Calculated properties

intermetallic ScHf [#51] by r²SCAN => formation enthalpy 0.05 eV atom⁻¹
rubidium hafnium oxide Rb2HfO3 [#62] by r²SCAN => modulus of rigidity 22 GPa, Young's modulus of elasticity 58 GPa
AuAsS [Pca21] by rev-vdW-DF2 => volumetric mass density 7.61 g/cm³, energy above the lowest-energy combination of other phases 8 meV per atom
Cu2Al2TeSe3 [C2] by r²SCANh => atomic volume 23.0 A^3/atom
intermetallic Mn3Pt5 [#65] by r²SCAN => magnetic moment 0.54 μB per atom
Al4SiO8 [#2], element: O, site: O13 by BSE on r²SCAN => Bethe-Salpeter exciton binding energy Eb of the first O 1s absorption peak -0.1 eV, linear dichroism at the O 1s absorption edge 1.66 Mb
Ti2MnBe [Fm-3m] by r²SCAN => formation enthalpy -0.14 eV atom⁻¹
barium strontium uranium oxide Ba2SrUO6 [#14] by r²SCANh => magnetic moment 0.00 μB per atom
Ho3N2Se [#194], (10-14) surface by r²SCAN => E_surf 1.33 J m-2
palladium germanide PdGe2 [#58] by r²SCAN => atomic volume 17.6 A^3/atom
Hf9W4Co [P63/mmc] by r²SCAN => modulus of rigidity 61 GPa, Young's modulus of elasticity 161 GPa
intermetallic Sr2Cu5Al5 [#38] by r²SCAN => r2SCAN square-wire resistivity ρ (w = 8 nm, T = 300 K, any SOC correction included) 48.9 micro-ohm cm, Drude relaxation time at 300 K 13.66 fs, electrical resistivity due to phonon scattering at 77 K in the Ziman approximation, using r2SCAN with any correction for spin-orbit interaction 5.39 micro-ohm cm, plasma energy ħω_p (r2SCAN) 3.30 eV, temperature coefficient of the phonon-limited resistivity at 300 K (r2SCAN, with any spin-orbit correction) 0.367 % per K, resistivity anisotropy ρ_max/ρ_min (r2SCAN, with any spin-orbit correction) 1.31
thallium hafnium telluride TlHfTe2 [#166] by r²SCAN+rVV10 => current spin polarisation (positive for majority spin) 0.00 %, rms electron velocity at the Fermi level 4.56 10⁵ m/s, minimum plasma energy ħω_p over all directions 1.55 eV, ρ0λ 19.8 10⁻¹⁶ Ω m², resistivity–mean free path product along the most favorable axis 14.1 10⁻¹⁶ Ω m², product of bulk resistivity and mean free path along the least favourable axis 99.3 10⁻¹⁶ Ω m²
titanium copper oxide Ti3CuO [#63] by r²SCAN => bulk elastic modulus 172 GPa
wurtzite MgSe [P63mc] by r²SCAN => lattice contribution to the thermal conductivity along a at 300 K (Boltzmann transport, r2SCAN functional) 23.56 W/m·K, lattice thermal cond. κ_latt ∥ b (T = 300 K, r2SCAN, Boltzmann eq.) 23.56 W/m·K, lattice thermal conductivity κL in the c direction at 300 K from the phonon BTE with the r2SCAN functional 27.61 W/m·K, thermal-conductivity-weighted median phonon mean free path at 300 K from r2SCAN BTE calculations 86.7 nm, average LTC at 300 K excluding isotope scattering, from r2SCAN Boltzmann transport calculations 27.49 W/m·K, τ_4ph⁻¹/τ_tot⁻¹ for heat-carrying modes (r2SCAN-BTE, T = 300 K) 18.4 %
manganese aluminum silicide MnAl2Si [#194] by r²SCAN => flat-surface absorptance averaged over the solar spectrum 56 %, light transmittance τv of a layer of thickness 10 nm under daylight illumination 40 %, LSPR quality factor −ε′/ε″ (λ = 633 nm) 0.00, reflectance R at λ = 633 nm 37 %
Cd5SeS4 [Cmc21], temperature: 300 by Boltzmann equation in r²SCAN => average lattice thermal conductivity at 300 K from the Boltzmann transport equation with r2SCAN 6.79 W/m·K, minimum over directions of the lattice thermal conductivity κl at 300 K from r2SCAN Boltzmann transport 6.13 W/m·K, r2SCAN Boltzmann-transport lattice thermal conductivity anisotropy (highest/lowest direction) at 300 K 1.30, mean fractional phonon linewidth ⟨Γ/ω⟩ at T = 300 K from r²SCAN 1.4 %
RuIr3 [I4/mmm], (111) surface by r²SCAN => E_surf 2.96 J m-2
copper tin telluride Cu5Sn2Te7 [#5] by r²SCAN+rVV10, for the best-conducting or the mean polarisation (remark: above a zero of ε1 at 0.78 eV that is too damped to count) => energy ħω_pl of the lowest plasma resonance (highest-conductivity or mean polarisation) 15.54 eV
lithium magnesium nickel oxide Li3MgNi4O8 [#166] by r²SCAN => light transmittance τv of a layer of thickness 10 nm under daylight illumination 61 %, LSPR quality factor −ε′/ε″ (λ = 633 nm) 0.00, reflectance R at λ = 633 nm 25 %, 633 nm reflectivity contrast between light polarizations 9 points, mean imaginary relative permittivity ε″ due to interband transitions in the 800–2500 nm range 7.7, volume-normalized absorption cross-section of a small spherical particle in water, averaged over λ = 700–1350 nm 5.7 μm² per μm³
strontium neodymium bismuth oxide Sr2NdBiO6 [#14] by r²SCAN => lattice contribution to the thermal conductivity along a at 300 K (Boltzmann transport, r2SCAN functional) 2.43 W/m·K, lattice thermal cond. κ_latt ∥ b (T = 300 K, r2SCAN, Boltzmann eq.) 2.38 W/m·K, lattice thermal conductivity κL in the c direction at 300 K from the phonon BTE with the r2SCAN functional 2.36 W/m·K, thermal-conductivity-weighted median phonon mean free path at 300 K from r2SCAN BTE calculations 28.5 nm, average LTC at 300 K excluding isotope scattering, from r2SCAN Boltzmann transport calculations 2.46 W/m·K, τ_4ph⁻¹/τ_tot⁻¹ for heat-carrying modes (r2SCAN-BTE, T = 300 K) 14.0 %
Sb3AsTe6 [#160], (11-20) surface by r²SCAN+D4 => E_surf 0.42 J m-2
Sc6SbSe4 [#63] by GGA-PBEsol => bulk elastic modulus 86 GPa
scandium titanium arsenide ScTiAs [#129] by GGA-PBEsol => volumetric mass density 5.36 g/cm³, energy above the lowest-energy combination of other phases -72 meV per atom, Fermi-level density of states 1.02 per eV per atom